Simulation summary

Calculations on a single Ru adatom on the Cu_0.75Sb_0.25 top layer of Cu(111) with r2SCAN+rVV10 (remark: the adatom is metastable, as it's lower once it enters or rearranges the surface; the added element's arrangement is assumed) yield a place-exchange energy with a surface atom of -1.520 eV. With DFT-PBEsol, we obtain for an individual Ir atom on the (211) surface of W a place-exchange energy with a surface atom of 0.609 eV. Calculations on a single Cu adatom on the Mo_0.75Au_0.25 top layer of Mo(110) with r2SCAN+rVV10 (remark: the added element's arrangement is assumed) yield a place-exchange energy with a surface atom of -0.391 eV. With r2SCAN+rVV10, we obtain for a single Cu adatom on the Ta_0.75Pb_0.25 top layer of Ta(110) (remark: the added element's arrangement is assumed) a place-exchange energy with a surface atom of -0.362 eV. With RPBE, we obtain for an isolated Ru adatom on Co(0001) whose top layer contains Sn at a fraction of 1/4 (remark: the added element's arrangement is assumed) a place-exchange energy with a surface atom of -1.025 eV.